Calculated properties

SiO₂ (amorphous, densified), reaction Si-O + H2 → Si-H + H-O of one molecule with one Si-O bond, representative scissile bond of 1.62 Å, attacked Si center 4-fold coordinated by O, departing O 2-fold by Si with a bond angle of 137° by r²SCAN+rVV10 (remark: barely checked against measurements; the glass is a bond-switching model; probably about 0.2 eV too low, to judge by coupled cluster on molecules) → transition-state energy (relative to the free gas and the empty glass) 2.73 eV, activation barrier (from the molecule's lowest state beside the bond) 2.34 eV
a-Si₃N₄ with 4.3 NH₂/nm² and 4.3 NH/nm², etch step (*N)2(*NH)SiF + HF(g) + HF(g) → (*N)2SiF2 + *NH2 + HF(g) (HF breaking the Si-N back bond (to *NH), with a second HF as the proton's relay), cleavage of the 1.70 Å bond of the Si initially coordinated by F at 1.61 Å and N at 1.70, 1.78 and 1.82 Å, cell area 1.16 nm² by rev-vdW-DF2//r²SCAN+rVV10 (remark: r2SCAN+rVV10 missed its lab check on barriers; a higher saddle may lie on the way; its edge-sharing tetrahedra may be unusually reactive; one patch of a glass that a learned potential made; one site of one small amorphous model; the path runs on past a lower adduct; the saddle covers only a later part of the step; the surface is metastable, as it has a lower form) → transition-state energy (relative to the separated reactants) 0.66 eV